Ba2SiAl in R3m by HSE (remark: doubtful: the cell's symmetry or starting geometry may have kept it from a lower structure) → density of states within about 0.2 eV of the Fermi level 0.863 states/eV per atom, mean Fermi velocity 3.880 10⁵ m/s
Mg2IrAl3 in R-3m by LDA → density of states within about 0.2 eV of the Fermi level 0.349 states/eV per atom
NbZrN in P4/nmm, on the lattice of NbMoN by AM05 → density of states within about 0.2 eV of the Fermi level 0.543 states/eV per atom
RuB2 in Pmmn, -1% biaxial strain in the (100) plane by HISS → density of states within about 0.2 eV of the Fermi level 0.104 states/eV per atom, energy relative to the unstrained cell 3.885 meV/atom, mean in-plane stress, positive in tension -7.157 GPa
PdSbAs in Pmn2_1, #31, +1.6% biaxial strain parallel to (001) by HSE → density of states within about 0.2 eV of the Fermi level 0.284 states/eV per atom, energy relative to the unstrained cell 6.743 meV/atom, mean in-plane stress, positive in tension 3.154 GPa
TiTaSi2 in P2/m by r²SCAN → density of states within about 0.2 eV of the Fermi level 0.680 states/eV per atom, mean Fermi velocity 4.731 10⁵ m/s
IrPtSi2 in Pmn21 by r²SCAN → density of states within about 0.2 eV of the Fermi level 0.122 states/eV per atom
Cu2Au in Immm by GGA-PBEsol → density of states within about 0.2 eV of the Fermi level 0.276 states/eV per atom, mean Fermi velocity 9.919 10⁵ m/s, Drude plasma energy (mean over directions) 7.818 eV, resistivity times mean free path, ρλ (mean over directions) 8.787 10⁻¹⁶ Ω m²
scandium zirconium magnesium nitride (ScZr2MgN) in P4/mmm, #123, +2.4% biaxial strain parallel to (001) by HISS → density of states within about 0.2 eV of the Fermi level 0.392 states/eV per atom, energy relative to the unstrained cell 18.69 meV/atom, mean in-plane stress, positive in tension 6.485 GPa
Lu4SnC2Sb in P-6m2, #187 by AM05 → density of states within about 0.2 eV of the Fermi level 0.330 states/eV per atom
ordered In0.5Al0.25Ga0.25Se in I-42m, #121 by rSCAN → density of states within about 0.2 eV of the Fermi level 0.030 states/eV per atom
intermetallic Pt2CuZn in Pmm2, #25 by HSE → density of states within about 0.2 eV of the Fermi level 0.280 states/eV per atom, mean Fermi velocity 9.273 10⁵ m/s
BaNa2La in P4/mmm, on the lattice of BaCa2La by BLYP (remark: doubtful: it relaxed to a cell whose proportions differ from the given one's by over 8%) → density of states within about 0.2 eV of the Fermi level 1.778 states/eV per atom, mean Fermi velocity 2.389 10⁵ m/s
Ti2TaCu6 in P6/mmm by r²SCAN → density of states within about 0.2 eV of the Fermi level 0.464 states/eV per atom
Sc3TiZn4 in P4/mmm by GGA-PBEsol → density of states within about 0.2 eV of the Fermi level 0.963 states/eV per atom, shear modulus (Hill average) 47.60 GPa, Young's modulus (Hill average) 121.8 GPa, elastic constant C11 120.7 GPa, elastic constant C12 78.20 GPa, elastic constant C13 76.86 GPa
intermetallic SrZrAu2 in P4/mmm, #123 by r²SCAN → density of states within about 0.2 eV of the Fermi level 0.808 states/eV per atom, mean Fermi velocity 3.702 10⁵ m/s
intermetallic Nb4Mo in I4/m, #87, +1% biaxial strain parallel to (001) by PBEsol+SOC → density of states within about 0.2 eV of the Fermi level 1.126 states/eV per atom
Ir in R-3m, #166 by vdW-DF-C09 → density of states within about 0.2 eV of the Fermi level 1.080 states/eV per atom, mean Fermi velocity 5.349 10⁵ m/s
L10 MnAl, -2.4% biaxial strain parallel to (110), zero out-of-plane strain by r²SCAN → density of states within about 0.2 eV of the Fermi level 0.476 states/eV per atom, mean Fermi velocity 5.570 10⁵ m/s, spin polarisation near the Fermi level -42.71 %, largest spin moment on one atom 2.739 μB, energy relative to the unstrained cell 13.44 meV/atom, mean in-plane stress, positive in tension -6.941 GPa [experimental value: unstrained MnAl (τ, P4/mmm): ordered moment = 1.94 μB (for Mn)]
strontium palladium iridium germanide (SrPdIrGe2) in I-4m2, #119 by GGA-PBEsol → density of states within about 0.2 eV of the Fermi level 0.575 states/eV per atom, shear modulus (Hill average) 36.08 GPa, Young's modulus (Hill average) 95.36 GPa, elastic constant C11 147.6 GPa, elastic constant C12 39.80 GPa, elastic constant C13 76.74 GPa
Zr2CS in R3m, #160 by HSE (remark: doubtful: the average over energy may be far from the value at the Fermi level itself, and can even change the other way) → density of states within about 0.2 eV of the Fermi level 0.094 states/eV per atom
intermetallic PdAu4Sn in C2/m, #12, +2.25% biaxial strain parallel to (010), zero out-of-plane strain by BEEF-vdW → density of states within about 0.2 eV of the Fermi level 0.373 states/eV per atom
ordered IrAl0.5Ga0.5 in Fm-3m, #225 by HSEsol → density of states within about 0.2 eV of the Fermi level 0.172 states/eV per atom, mean Fermi velocity 5.965 10⁵ m/s
HfWGeSi3 in P4mm, #99 by GGA-PBEsol → density of states within about 0.2 eV of the Fermi level 0.271 states/eV per atom, shear modulus (Hill average) 137.7 GPa, Young's modulus (Hill average) 327.1 GPa, elastic constant C11 290.2 GPa, elastic constant C12 119.7 GPa, elastic constant C13 102.0 GPa
Mo2CGe in R3m, #160, lattice fixed to that of V2CGe by MS-B86bl → density of states within about 0.2 eV of the Fermi level 0.518 states/eV per atom, mean Fermi velocity 5.184 10⁵ m/s
ordered Ba0.75Ca0.25 in Cmmm, #65 by MS1 → density of states within about 0.2 eV of the Fermi level 1.284 states/eV per atom
intermetallic TaPd2Ni in P4/mmm, #123, -3.6% biaxial strain parallel to (001), zero out-of-plane strain by LDA → density of states within about 0.2 eV of the Fermi level 1.551 states/eV per atom, mean Fermi velocity 2.037 10⁵ m/s, largest spin moment on one atom 0.000 μB, energy relative to the unstrained cell 70.11 meV/atom, mean in-plane stress, positive in tension -24.80 GPa
intermetallic Mg4RhCu in I422, #97, strained +4.5% in shear between [110] and [001] by optB88-vdW → density of states within about 0.2 eV of the Fermi level 0.253 states/eV per atom
RhPt in P4/nmm by WC → density of states within about 0.2 eV of the Fermi level 1.673 states/eV per atom, mean Fermi velocity 3.402 10⁵ m/s
cubic Laves phase TiCo2, +2% biaxial strain parallel to (110) by LDA → density of states within about 0.2 eV of the Fermi level 1.452 states/eV per atom
Sr2CuZn in R3m, +3.6% uniaxial strain along [11-20] by GGA-PBEsol → density of states within about 0.2 eV of the Fermi level 0.679 states/eV per atom, mean Fermi velocity 4.811 10⁵ m/s, energy relative to the unstrained cell 3.493 meV/atom, uniaxial stress, positive in tension 1.085 GPa
intermetallic PtRh3 in Cmmm, #65, lattice fixed to that of PtPd3 by r²SCAN → density of states within about 0.2 eV of the Fermi level 1.645 states/eV per atom, mean Fermi velocity 3.786 10⁵ m/s